## Ni2SiGe (space group Pmc2_1)
PBEsol results
remark: doubtful: it includes the strain energy of another functional's geometry
ΔHf: -0.46 eV/atom

## Sr2ZrTiO6 (space group I4/m), neutral O vacancy (6-fold site), 30-atom cell
PBEsol results
mean radial displacement of the defect's first coordination shell (positive outward): 0.060 angstrom
max. displacement of host atoms: 0.066 angstrom

## WMoS4 (space group Pmma), neutral W vacancy, 24-atom cell
rev-vdW-DF2 results
remark: doubtful: the moment doesn't fit the electron count, so bands are partly filled on this k-mesh
net spin magnetic moment per cell: 1.74 Bohr magnetons
max. atomic spin moment ms: 0.277 Bohr magnetons

## ScHfZr2N (space group Cmc2_1)
PBEsol results
average nearest-neighbor distance around Hf (CN = 2): 2.156 angstrom